Computed values

| Crystal | Space group | Case | Functional | Result |
|---|---|---|---|---|
| Ca2ZnSb2 | No. 12 | +2% (010) biaxial strain, out-of-plane dimension fixed | r²SCAN | mean NN distance 2.895 Å; minimum first-shell coordination distance d_min of Zn 2.689 Å; longest Zn–neighbour distance in the first coordination sphere 3.147 Å |
| monoclinic Cu2SiS3 | No. 9 | +5.4% shear deformation between [100] and [010] | HSE06 | mean NN distance 2.178 Å; minimum first-shell coordination distance d_min of Si 2.085 Å; longest Si–neighbour distance in the first coordination sphere 2.238 Å |
| TaMoAuAl5 | No. 25 | +1% (100) biaxial strain, out-of-plane dimension fixed | r²SCAN | mean NN distance 2.682 Å; minimum first-shell coordination distance d_min of Al 2.677 Å; longest Al–neighbour distance in the first coordination sphere 3.055 Å |
| Ti4Mn3Fe | No. 123 | +3% (100) biaxial strain, out-of-plane dimension fixed | r²SCAN | mean NN distance 2.611 Å; minimum first-shell coordination distance d_min of Mn 2.607 Å; longest Mn–neighbour distance in the first coordination sphere 2.620 Å |
| Pd2Co3In3 | No. 189 | keeping the Pd2Au3In3 lattice | r²SCAN | mean NN distance 2.651 Å; mean distance between the cobalt site and the 12 closest atoms 2.993 Å |
| Sr2Bi2O7 | No. 12 | keeping the Ba2Bi2O7 lattice | r²SCAN | mean NN distance 2.132 Å; mean distance between the strontium site and the 6 closest atoms 2.620 Å |
| CrFe5Al2 | No. 139 | +2.4% strain along [001], no Poisson relaxation | PBEsol | mean NN distance 2.421 Å; minimum first-shell coordination distance d_min of Al 2.491 Å; longest Al–neighbour distance in the first coordination sphere 2.903 Å |
| CdSnSeTe | No. 119 | keeping the SnPbSeTe lattice | PBEsol | mean NN distance 2.998 Å; mean distance between the cadmium site and the 6 closest atoms 3.107 Å |
| Sr2Co2CuO5 | Amm2 | on the lattice of Ca2Co2CuO5 | r²SCAN | mean NN distance 2.003 Å; mean distance between the strontium site and the 8 closest atoms 2.513 Å |
| ordered Ga2Te0.5Se2.5 | No. 5 | keeping the Sc4TeSe5 lattice | PBEsol | mean NN distance 2.597 Å; mean distance between the gallium site and the 6 closest atoms 2.729 Å |
| Ca2ScIn9 | No. 139 | keeping the Ca2LaIn9 lattice | PBEsol | mean NN distance 3.249 Å; mean distance between the scandium site and the 12 closest atoms 3.267 Å |
| Ag9Li | No. 47 | keeping the Ag9Cu lattice | r²SCAN | mean NN distance 2.830 Å; mean distance between the lithium site and the 12 closest atoms 2.839 Å |
| Pd2Ni3In2 | No. 12 | +1.5% shear deformation between [100] and [010] | r²SCAN | mean NN distance 2.658 Å; minimum first-shell coordination distance d_min of In 2.670 Å; longest In–neighbour distance in the first coordination sphere 2.886 Å |
| BaZrPd2Sb2 | No. 164 | +3% (0001) biaxial strain, out-of-plane dimension fixed | r²SCAN | mean NN distance 2.960 Å; minimum first-shell coordination distance d_min of Sb 2.808 Å; longest Sb–neighbour distance in the first coordination sphere 3.595 Å |
| MnPt7 | No. 139 | +1.5% strain along [110], no Poisson relaxation | PBEsol | mean NN distance 2.733 Å; minimum first-shell coordination distance d_min of Mn 2.726 Å; longest Mn–neighbour distance in the first coordination sphere 2.792 Å |
| LaGaB2O6 | No. 148 | keeping the YGaB2O6 lattice | r²SCAN | mean NN distance 1.520 Å; mean distance between the lanthanum site and the 6 closest atoms 2.390 Å |